Simulation summary

KGd2CuS4 (space group Cmcm) was studied in r2SCAN, where its net spin moment equals 0.00 μB/atom. rhombohedral BiI3Li4Se2 (space group R-3m) was studied in r2SCAN+D4, where its average volume per atom equals 25.4 Å³ per atom. tetragonal CuO4Tc (space group I-4) was studied in r2SCAN, where its average volume per atom equals 20.0 Å³ per atom. hexagonal BaCdGe (space group P-6m2) was studied in r2SCAN, where its volumetric mass density equals 5.79 g/cc, its E_coh equals 2.89 eV/atom and its DOS at EF equals 0.26 per eV per atom. Within r2SCAN+U, by a search for non-collinear orders, FeF3 (space group P6/mmm) is found to have a net magnetisation with non-collinear spins allowed of 0.00 μB per formula unit. rhombohedral AlO3Sb (space group R-3) was studied in PBE, where its average volume per atom equals 16.6 Å³ per atom. cubic CoGeLiNi (space group F-43m) was studied in r2SCAN, where its largest local moment equals 1.22 Bohr magnetons, its magnetic polarization J equals 0.00 T, its abs((N_↑ − N_↓)/(N_↑ + N_↓)) at EF equals 0.0 % and its energy change from FM to the most stable non-FM ordering equals -96 meV per magnetic atom. Within PBE, MnZn3 (space group C222) is found to have a net spin moment of 0.00 μB/atom. cubic F3InNi (space group Pm-3m) was studied in r2SCAN+U, where its largest local moment equals 1.75 Bohr magnetons, its magnetic polarization J equals 0.00 T and its energy change from FM to the most stable non-FM ordering equals -60 meV per magnetic atom. Within r2SCAN, hexagonal Na2Pd3Tl (space group P6/mmm) is found to have an average volume per atom of 21.7 Å³ per atom. Within r2SCAN+rVV10, monoclinic B2CoF2O4 (space group Cm) is found to have a ΔHf of -2.13 eV/atom. rhombohedral B2HfMnO6 (space group R-3) was studied in r2SCAN+U, where its computed minimum direct band gap equals 4.36 eV. tetragonal CsF4Fe (space group P4/mbm) was studied in r2SCAN+U, where its largest local moment equals 4.03 Bohr magnetons, its magnetic polarization J equals 0.00 T and its energy change from FM to the most stable non-FM ordering equals -95 meV per magnetic atom. Within HSE06+D3, orthorhombic BiCaClO2 (space group Cmcm) is found to have a computed band gap of 4.59 eV. Within PBE, hexagonal B2ErIr3 (space group P6/mmm) is found to have a volumetric mass density of 15.75 g/cc, an energy relative to competing phases of -37 meV per atom and a DOS at EF of 0.33 per eV per atom. When B2ErIr3 (C2/m) is measured, the density is 16.16 g/cm³ (calculated from unit cell, X-ray diffraction). Within r2SCAN, hexagonal BaPb5Pd3 (space group P6/mmm) is found to have an average volume per atom of 27.2 Å³ per atom. Within PBE, rhombohedral B2Dy2Ir5 (space group R-3m) is found to have a volumetric mass density of 15.93 g/cc, an energy relative to competing phases of -21 meV per atom and a DOS at EF of 0.38 per eV per atom. Within r2SCAN+rVV10, tetragonal Fe2RaSe4 (space group I4/m) is found to have a ΔHf of -1.01 eV/atom. ReAlSi (space group P4/mmm) was studied in r2SCAN, where its average volume per atom equals 13.5 Å³ per atom. Ba3Gd4O9 (space group R32) was studied in r2SCAN, where its volumetric mass density equals 6.95 g/cc, its energy relative to competing phases equals 33 meV per atom and its E_coh equals 6.34 eV/atom. Within r2SCAN, orthorhombic B2CoTi3 (space group Pmm2) is found to have a volumetric mass density of 5.37 g/cc, an energy relative to competing phases of 44 meV per atom, an E_coh of 5.88 eV/atom and a DOS at EF of 0.49 per eV per atom. rhombohedral Bi2Te3Y4 (space group R-3m) was studied in HSE06, where its computed band gap equals 0.35 eV. Fe2N (space group P-1) was studied in r2SCAN, where its net spin moment equals 1.05 μB/atom. Experimentally, Fe2N (ζ, Pbcn) has a saturation moment per atom of 0.033 μB (0 K). Within r2SCAN+U, tetragonal perovskite CrF3K is found to have a volumetric mass density of 3.35 g/cc. Y2CdO2Cl4 (space group P21/m) was studied in r2SCAN, where its volumetric mass density equals 3.85 g/cc, its energy relative to competing phases equals 32 meV per atom and its E_coh equals 4.96 eV/atom. Within r2SCAN+rVV10, hexagonal Hf3PtSb3Zr2 (space group P6_3/mcm) is found to have a volumetric mass density of 11.41 g/cc, an E_coh of 5.98 eV/atom and a DOS at EF of 0.565 per eV per atom. Within r2SCAN+U, tetragonal AgBa2O6U (space group I4/mmm) is found to have a ΔHf of -2.69 eV/atom. Within r2SCAN+U, cubic Cl6Cu4SV (space group F-43m) is found to have a modulus of rigidity of 13 GPa and an E-modulus of 36 GPa. Within a learned potential, quasi-harmonic to first order, on a structure that the potential relaxed and DFT didn't, tetragonal LaNbO4 (space group I4_1/amd) is found to have an αL (directional avg., 300 K, ML potential) of 1.7 ppm/°C, a mean αL (ML potential, 300–1000 K) of 2.5 ppm/°C, a Grüneisen γ (300 K, ML potential) of 0.31, a MLIP-predicted isochoric thermal pressure coefficient at 300 K of 0.61 MPa/K, an αa(300 K) from a machine-learned interatomic potential of -1.6 ppm/°C and a b-axis CTE at 300 K (ML potential) of -1.6 ppm/°C. Experimentally, LaNbO4 (C2/c) has a linear thermal expansion coefficient of 14 10⁻⁶/K (298 to 777 K). Experimentally, LaNbO4 (fergusonite, C2/c) has a linear thermal expansion coefficient of 15.3 10⁻⁶/K (298 to 773 K, undoped, on cooling in moist Ar, dilatometry). rhombohedral AgBr6InRb2 (space group R-3) was studied in r2SCAN+rVV10, where its volumetric mass density equals 4.48 g/cc, its energy relative to competing phases equals 13 meV per atom and its E_coh equals 2.95 eV/atom. Within r2SCAN+U, monoclinic Co2K2O5 (space group C2/c) is found to have a largest local moment of 2.76 Bohr magnetons, a magnetic polarization J of 0.00 T and an energy change from FM to the most stable non-FM ordering of -456 meV per magnetic atom. Within PBE, monoclinic C2Cl3Gd3 (space group P2_1/m) is found to have a net spin moment of 0.00 μB/atom.